First-principles data

According to PBEsol + Boltzmann transport with a constant relaxation time, the lead niobium sulfide PbNbS₂ [P6₃/mmc] (geometry optimized at the r²SCAN level) (remark: the same calculation in r2SCAN missed its lab check on Hall coefficients for a constant mean free path; so anisotropic that a polycrystal's value can lie far from the mean) has an ordinary weak-field Hall coefficient at 295 K (negative if electron-like) (field along a) of 2.92 ×10⁻¹⁰ m³/C, an ordinary weak-field Hall coefficient at 295 K (negative if electron-like) (field along c) of 1.22 ×10⁻¹⁰ m³/C and an ordinary weak-field Hall coefficient at 295 K (negative if electron-like) (averaged over directions) of 2.35 ×10⁻¹⁰ m³/C.
At the HSE06 + Boltzmann transport with a constant mean free path level, the zirconium aluminum carbide Zr₃Al₃C₅ [P6₃/mmc] (geometry optimized at the r²SCAN level) (remark: the same calculation in r2SCAN missed its lab check; so anisotropic that a polycrystal's value can lie far from the mean; numerically unsure, as it hardly conducts in one direction) shows an ordinary weak-field Hall coefficient at 295 K (negative if electron-like) (field along a) of -4.60 ×10⁻¹⁰ m³/C, an ordinary weak-field Hall coefficient at 295 K (negative if electron-like) (field along c) of -6.43 ×10⁻¹⁰ m³/C and an ordinary weak-field Hall coefficient at 295 K (negative if electron-like) (averaged over directions) of -5.21 ×10⁻¹⁰ m³/C.
According to LAK + Boltzmann transport with a constant relaxation time, YRh2Ge2 [I4/mmm] (r2SCAN structure) (remark: the same calculation in r2SCAN missed its lab check on Hall coefficients for a constant mean free path; a component's sign depends on the scattering that is assumed) has an ordinary weak-field Hall coefficient at 295 K (negative if electron-like) (field along a) of 7.65 ×10⁻¹⁰ m³/C, an ordinary weak-field Hall coefficient at 295 K (negative if electron-like) (field along c) of 8.11 ×10⁻¹⁰ m³/C and an ordinary weak-field Hall coefficient at 295 K (negative if electron-like) (averaged over directions) of 7.80 ×10⁻¹⁰ m³/C.
According to LAK + Boltzmann transport with a constant mean free path, the Al-Mo compound Al₈Mo₃ [C2/m] (r2SCAN cell and atomic positions, with c > a > b) (remark: the same calculation in r2SCAN missed its lab check; its Fermi surface is small, so slight doping could change this greatly; it has a gap, or nearly one, in some functional, so may be no metal; a component's sign depends on the scattering that is assumed) has an ordinary weak-field Hall coefficient at 295 K (negative if electron-like) (averaged over directions) of -186 ×10⁻¹⁰ m³/C.
According to HSE06 + Boltzmann transport with a constant mean free path, 1T'-TaTe2 [C2/m] (r2SCAN structure, axes b < c < a) (remark: the same calculation in r2SCAN missed its lab check; without dispersion, so weakly bound layers or chains may lie too far apart; so anisotropic that a polycrystal's value can lie far from the mean) has an ordinary weak-field Hall coefficient at 295 K (negative if electron-like) (averaged over directions) of -6.70 ×10⁻¹⁰ m³/C.
According to RPBE + Boltzmann transport with electron-phonon scattering, fcc Cs (remark: the same calculation in r2SCAN missed its lab check on Hall coefficients for a constant mean free path) has an ordinary weak-field Hall coefficient at 295 K (negative if electron-like) of -7.64 ×10⁻¹⁰ m³/C and a phonon-limited Hall mobility at 295 K of 32 cm²/(V s).
According to r2SCAN + Boltzmann transport with a constant relaxation time, the lithium silicide Li₂Si [R-3m] (geometry optimized at the r²SCAN level) (remark: this method missed its lab check on Hall coefficients for a constant mean free path; so anisotropic that a polycrystal's value can lie far from the mean) has an ordinary weak-field Hall coefficient at 295 K (negative if electron-like) (field along a) of -3.52 ×10⁻¹⁰ m³/C, an ordinary weak-field Hall coefficient at 295 K (negative if electron-like) (field along c) of -0.719 ×10⁻¹⁰ m³/C and an ordinary weak-field Hall coefficient at 295 K (negative if electron-like) (averaged over directions) of -2.58 ×10⁻¹⁰ m³/C.
At the LAK + Boltzmann transport with a constant relaxation time level, 1T-HfTe₂ [P-3m1] (geometry optimized at the r²SCAN level) (remark: the same calculation in r2SCAN missed its lab check on Hall coefficients for a constant mean free path; without dispersion, so weakly bound layers or chains may lie too far apart; its Fermi surface is small, so slight doping could change this greatly; it has a gap, or nearly one, in some functional, so may be no metal; the lattice has imaginary phonons at 295 K in one or more functionals; the mean Hall coefficient's sign depends on the scattering that is assumed; so anisotropic that a polycrystal's value can lie far from the mean) shows an ordinary weak-field Hall coefficient at 295 K (negative if electron-like) (field along a) of -168 ×10⁻¹⁰ m³/C, an ordinary weak-field Hall coefficient at 295 K (negative if electron-like) (field along c) of 1050 ×10⁻¹⁰ m³/C and an ordinary weak-field Hall coefficient at 295 K (negative if electron-like) (averaged over directions) of 239 ×10⁻¹⁰ m³/C.
At the HSE06 + Boltzmann transport with a constant relaxation time level, SrPtAs [P63/mmc] (r2SCAN structure) (remark: the same calculation in r2SCAN missed its lab check on Hall coefficients for a constant mean free path; so anisotropic that a polycrystal's value can lie far from the mean) shows an ordinary weak-field Hall coefficient at 295 K (negative if electron-like) (field along a) of 2.68 ×10⁻¹⁰ m³/C, an ordinary weak-field Hall coefficient at 295 K (negative if electron-like) (field along c) of 5.07 ×10⁻¹⁰ m³/C and an ordinary weak-field Hall coefficient at 295 K (negative if electron-like) (averaged over directions) of 3.48 ×10⁻¹⁰ m³/C.
At the r2SCAN + Boltzmann transport with a constant mean free path level, B11 AuTi [P4/nmm] (geometry optimized at the r²SCAN level) (remark: this method missed its lab check; so anisotropic that a polycrystal's value can lie far from the mean) shows an ordinary weak-field Hall coefficient at 295 K (negative if electron-like) (field along a) of 0.650 ×10⁻¹⁰ m³/C, an ordinary weak-field Hall coefficient at 295 K (negative if electron-like) (field along c) of 0.937 ×10⁻¹⁰ m³/C and an ordinary weak-field Hall coefficient at 295 K (negative if electron-like) (averaged over directions) of 0.746 ×10⁻¹⁰ m³/C.
At the LAK + Boltzmann transport with a constant mean free path level, the thallium copper sulfide TlCu₆S₄ [I4/mmm] (geometry optimized at the r²SCAN level) (remark: the same calculation in r2SCAN missed its lab check; so anisotropic that a polycrystal's value can lie far from the mean) shows an ordinary weak-field Hall coefficient at 295 K (negative if electron-like) (field along a) of 7.21 ×10⁻¹⁰ m³/C, an ordinary weak-field Hall coefficient at 295 K (negative if electron-like) (field along c) of 9.91 ×10⁻¹⁰ m³/C and an ordinary weak-field Hall coefficient at 295 K (negative if electron-like) (averaged over directions) of 8.11 ×10⁻¹⁰ m³/C.
According to r2SCAN + Boltzmann transport with a constant mean free path, orthorhombic Ni₃Sn₂ (r2SCAN cell and atomic positions, with c > a > b) (remark: this method missed its lab check; the bands' parts of the mean Hall coefficient nearly cancel, so unequal scattering could change even its sign) has an ordinary weak-field Hall coefficient at 295 K (negative if electron-like) (field along a) of 1.16 ×10⁻¹⁰ m³/C, an ordinary weak-field Hall coefficient at 295 K (negative if electron-like) (field along b) of 2.81 ×10⁻¹⁰ m³/C, an ordinary weak-field Hall coefficient at 295 K (negative if electron-like) (field along c) of 0.027 ×10⁻¹⁰ m³/C and an ordinary weak-field Hall coefficient at 295 K (negative if electron-like) (averaged over directions) of 1.33 ×10⁻¹⁰ m³/C.
At the PBEsol + Boltzmann transport with a constant relaxation time level, Pt2Te3 [R-3m] (r2SCAN structure) (remark: the same calculation in r2SCAN missed its lab check on Hall coefficients for a constant mean free path; without dispersion, so weakly bound layers or chains may lie too far apart; so anisotropic that a polycrystal's value can lie far from the mean) shows an ordinary weak-field Hall coefficient at 295 K (negative if electron-like) (field along a) of 3.62 ×10⁻¹⁰ m³/C, an ordinary weak-field Hall coefficient at 295 K (negative if electron-like) (field along c) of 7.38 ×10⁻¹⁰ m³/C and an ordinary weak-field Hall coefficient at 295 K (negative if electron-like) (averaged over directions) of 4.87 ×10⁻¹⁰ m³/C.
At the r2SCAN + spin-orbit coupling + Boltzmann transport with a constant mean free path level, the Y-Ir compound Y₅Ir₂ [C2/c] (r2SCAN-optimized geometry with lattice parameters b < c < a) (remark: the same calculation in r2SCAN missed its lab check; a component's sign depends on the scattering that is assumed) shows an ordinary weak-field Hall coefficient at 295 K (negative if electron-like) (averaged over directions) of -1.27 ×10⁻¹⁰ m³/C.
At the r2SCAN + spin-orbit coupling + Boltzmann transport with a constant mean free path level, Pt2CdZn [P4/mmm] (r2SCAN structure) (remark: the same calculation in r2SCAN missed its lab check) shows an ordinary weak-field Hall coefficient at 295 K (negative if electron-like) (field along a) of 0.051 ×10⁻¹⁰ m³/C, an ordinary weak-field Hall coefficient at 295 K (negative if electron-like) (field along c) of 3.91 ×10⁻¹⁰ m³/C and an ordinary weak-field Hall coefficient at 295 K (negative if electron-like) (averaged over directions) of 1.34 ×10⁻¹⁰ m³/C.
According to r2SCAN + Boltzmann transport with a constant mean free path, the La-Ir compound LaIr₃ [R-3m] (geometry optimized at the r²SCAN level) (remark: this method missed its lab check) has an ordinary weak-field Hall coefficient at 295 K (negative if electron-like) (field along a) of 1.31 ×10⁻¹⁰ m³/C, an ordinary weak-field Hall coefficient at 295 K (negative if electron-like) (field along c) of 2.25 ×10⁻¹⁰ m³/C and an ordinary weak-field Hall coefficient at 295 K (negative if electron-like) (averaged over directions) of 1.62 ×10⁻¹⁰ m³/C.
At the r2SCAN + spin-orbit coupling + Boltzmann transport with a constant mean free path level, the hafnium cobalt boride HfCo₃B₂ [P6/mmm] (geometry optimized at the r²SCAN level) (remark: the same calculation in r2SCAN missed its lab check; the lattice has imaginary phonons at 295 K in one or more functionals; so anisotropic that a polycrystal's value can lie far from the mean) shows an ordinary weak-field Hall coefficient at 295 K (negative if electron-like) (field along a) of 0.878 ×10⁻¹⁰ m³/C, an ordinary weak-field Hall coefficient at 295 K (negative if electron-like) (field along c) of 0.610 ×10⁻¹⁰ m³/C and an ordinary weak-field Hall coefficient at 295 K (negative if electron-like) (averaged over directions) of 0.789 ×10⁻¹⁰ m³/C.
According to PBEsol + Boltzmann transport with electron-phonon scattering, the Ba-Hg compound BaHg [Pm-3m] (remark: the same calculation in r2SCAN missed its lab check on Hall coefficients for a constant mean free path) has an ordinary weak-field Hall coefficient at 295 K (negative if electron-like) of 0.568 ×10⁻¹⁰ m³/C and a phonon-limited Hall mobility at 295 K of 2.8 cm²/(V s).
At the HSE06 + Boltzmann transport with a constant mean free path level, fluorite-type PtSn₂ (geometry optimized at the r²SCAN level) (remark: the same calculation in r2SCAN missed its lab check; the mean Hall coefficient's sign depends on the scattering that is assumed) shows an ordinary weak-field Hall coefficient at 295 K (negative if electron-like) of -1.03 ×10⁻¹⁰ m³/C.
According to LAK + Boltzmann transport with a constant relaxation time, the calcium germanide Ca₅Ge₃ [I4/mcm] (geometry optimized at the r²SCAN level) (remark: the same calculation in r2SCAN missed its lab check on Hall coefficients for a constant mean free path; the structure isn't fully relaxed; its Fermi surface is small, so slight doping could change this greatly; a component's sign depends on the scattering that is assumed) has an ordinary weak-field Hall coefficient at 295 K (negative if electron-like) (field along a) of -208 ×10⁻¹⁰ m³/C, an ordinary weak-field Hall coefficient at 295 K (negative if electron-like) (field along c) of -316 ×10⁻¹⁰ m³/C and an ordinary weak-field Hall coefficient at 295 K (negative if electron-like) (averaged over directions) of -244 ×10⁻¹⁰ m³/C.
At the PBEsol + Boltzmann transport with a constant mean free path level, ζ′-Au₅Sn (geometry optimized at the r²SCAN level) (remark: the same calculation in r2SCAN missed its lab check; the mean Hall coefficient's sign depends on the scattering that is assumed) shows an ordinary weak-field Hall coefficient at 295 K (negative if electron-like) (field along a) of 1.63 ×10⁻¹⁰ m³/C, an ordinary weak-field Hall coefficient at 295 K (negative if electron-like) (field along c) of 0.028 ×10⁻¹⁰ m³/C and an ordinary weak-field Hall coefficient at 295 K (negative if electron-like) (averaged over directions) of 1.10 ×10⁻¹⁰ m³/C.
At the HSE06 + Boltzmann transport with a constant relaxation time level, the Sr-Pt-Cd compound SrPt₂Cd₄ [P4₂/mnm] (geometry optimized at the r²SCAN level) (remark: the same calculation in r2SCAN missed its lab check on Hall coefficients for a constant mean free path; a component's sign depends on the scattering that is assumed) shows an ordinary weak-field Hall coefficient at 295 K (negative if electron-like) (field along a) of 0.859 ×10⁻¹⁰ m³/C, an ordinary weak-field Hall coefficient at 295 K (negative if electron-like) (field along c) of 1.71 ×10⁻¹⁰ m³/C and an ordinary weak-field Hall coefficient at 295 K (negative if electron-like) (averaged over directions) of 1.14 ×10⁻¹⁰ m³/C.
At the r2SCAN + Boltzmann transport with a constant relaxation time level, Pt3Ga7 [Im-3m] (r2SCAN structure) (remark: this method missed its lab check on Hall coefficients for a constant mean free path; the mean Hall coefficient's sign depends on the scattering that is assumed) shows an ordinary weak-field Hall coefficient at 295 K (negative if electron-like) of -0.062 ×10⁻¹⁰ m³/C.
According to r2SCAN + Boltzmann transport with a constant mean free path, the lanthanum copper silicide LaCuSi [P6₃/mmc] (geometry optimized at the r²SCAN level) (remark: this method missed its lab check; the mean Hall coefficient's sign depends on the scattering that is assumed; so anisotropic that a polycrystal's value can lie far from the mean) has an ordinary weak-field Hall coefficient at 295 K (negative if electron-like) (field along a) of -14.1 ×10⁻¹⁰ m³/C, an ordinary weak-field Hall coefficient at 295 K (negative if electron-like) (field along c) of -2.90 ×10⁻¹⁰ m³/C and an ordinary weak-field Hall coefficient at 295 K (negative if electron-like) (averaged over directions) of -10.4 ×10⁻¹⁰ m³/C.